{"compound": "Zr2Bi4AgLi3O8Se4", "space_group": "C222", "method": "DFT-r2SCAN", "remark": "doubtful: the cell and its end members may not have kept one structure", "energy of mixing from Li2Bi2ZrO4Se2 and Ag2Bi2ZrO4Se2 in the I4/mmm structure [meV/atom]": 2.171}